DFT results

- Ti2NCl2 (space group P-3m1): rev-vdW-DF2 average volume per atom 15.1 Å³ per atom